LaCrSe3 [Pnma] by SOGGA → net magnetization 0.6 Bohr magnetons per atom
Co3Mo [Pmmn] by optB88-vdW → net magnetization 0.3 Bohr magnetons per atom
VTeI [P21/m], sheet, 2 layers by DFT (LDA) → net magnetization 0.7 Bohr magnetons per atom
MnAu2Ag6 [C2/m], (001) surface, 18.1 Å film by DFT (PBEsol) → net magnetization 0.5 Bohr magnetons per atom
Pd8Gd3LaCd4 [Pm-3m] by DFT (PBEsol) → net magnetization 1.3 Bohr magnetons per atom
PtNi5 [P4/mmm], (110) surface, 10.9 Å film by DFT (r2SCAN) → net magnetization 0.7 Bohr magnetons per atom
MnGaAl2 [I4/mmm], (100) surface, 3.7 Å film by DFT (r2SCAN) (remark: doubtful: the cell's symmetry or starting geometry may have kept it from a lower structure) → net magnetization 0.4 Bohr magnetons per atom
SnVSe4 [P-1] by r2SCAN+rVV10 → net magnetization 0.2 Bohr magnetons per atom
Fe2PVO7, (010) film, ~8 Å thick ({11-20} of the parent hexagonal lattice), outermost O replaced by S by HISS → net magnetization 0.7 Bohr magnetons per atom
Pd3V [P63/mmc] by hybrid DFT (HSE06) (remark: doubtful: the cells may be in different spin or electronic states, so their differences needn't come from the stated change) → net magnetization 0.5 Bohr magnetons per atom
Co3Ni8 [C2/m], (100) surface, 3.8 Å film by DFT (r2SCAN) → net magnetization 1.1 Bohr magnetons per atom
Mn2TiSb [Fm-3m] by DFT (r2SCAN) (remark: doubtful) → net magnetization 1.3 Bohr magnetons per atom
CoSnMgF6 [P312] by WC → net magnetization 0.3 Bohr magnetons per atom
BaCo2N2, (101) film, about 8 Å thick (on the ordered crystal's own axes), with Zn for the outermost Co by BEEF-vdW → net magnetization 0.0 Bohr magnetons per atom
CoC4N2H8O4 [C2/m], sheet, 1 layer thick by SOGGA → net magnetization 0.2 Bohr magnetons per atom
(100)-oriented Cu4Ni3 surface [C2/m], film thickness 10.8 Å by DFT (r2SCAN) → net magnetization 0.2 Bohr magnetons per atom
(10-10)-oriented AgCo surface [P-3m1], film thickness 7.0 Å by DFT (r2SCAN) → net magnetization 1.0 Bohr magnetons per atom
W4B3, (010) film, about 8 Å thick, with Cr for the outermost W by DFT (r2SCAN) → net magnetization 0.7 Bohr magnetons per atom
VHf3Te8 [R-3m] by HSE06+D3(BJ) (remark: doubtful) → net magnetization 0.1 Bohr magnetons per atom
DyLiSe2 [R-3m] by EV93 → net magnetization 1.2 Bohr magnetons per atom
Co3W, (100) film, ~8 Å slab cut parallel to {0001} of the hexagonal parent structure, with Ir occupying the outermost Co sites by HISS → net magnetization 0.5 Bohr magnetons per atom
K2NiO2 [I4/mmm] by PBEsol+U → net magnetization 0.4 Bohr magnetons per atom
(110)-oriented Ni4Rh surface [I4/mmm], film thickness 3.6 Å by DFT (PBEsol) (remark: doubtful) → net magnetization 0.8 Bohr magnetons per atom
V2MgCl6 [C2/m], sheet, 2L by HSE06+D3(BJ) (remark: not the ground state) → net magnetization 0.7 Bohr magnetons per atom
TaCrGaC [P-3m1], (11-20) surface, 7.5 Å film by DFT (PBEsol) → net magnetization 0.2 Bohr magnetons per atom
NiMn3Y2Si4 [P-4m2] by DFT (r2SCAN) → net magnetization 0.8 Bohr magnetons per atom
Cu5Ni [P-3m1] by r2SCAN+rVV10 → net magnetization 0.1 Bohr magnetons per atom
Tm (thulium), (001) film, thickness ≈ 8 Å, Zr substituted for the outermost Tm by DFT (PBEsol) (remark: doubtful) → net magnetization 0.4 Bohr magnetons per atom
VFe2Sn2Pb [Cmmm] by GAM → net magnetization 1.0 Bohr magnetons per atom
Pt3VS3Se5 [Cm], sheet, 1 layer thick by DFT (PBEsol) → net magnetization 0.1 Bohr magnetons per atom
Mn2GeO4 (manganese orthogermanate), (010) film, thickness ≈ 14 Å, Co substituted for the outermost Mn by HISS → net magnetization 1.2 Bohr magnetons per atom
(10-10)-oriented CoMn5 surface [P-62m], film thickness 3.7 Å by DFT (PBEsol) (remark: doubtful) → net magnetization 1.1 Bohr magnetons per atom